Simulation summary

4H-silicon carbide, Mg_Si-Mg_Si pair, 4H polytype, charge 0, spin 2, on the hexagonal site of Si and the quasi-cubic site of Si, about C1 symmetry, nucleus: C with 3 Si at 1.82 to 1.84 Å and 1 Mg at 2.08 Å, 3.21 Å from the atom with the most spin by r²SCAN on HSE06 geometries (remark: a state with opposed spins is lower; the ground state is unsure; in a test radical the isotropic part was over 25% off the all-electron value) => isotropic ¹³C hyperfine coupling a 8.96 MHz, axial ¹³C hyperfine coupling b (A∥ = a + 2b) 4.54 MHz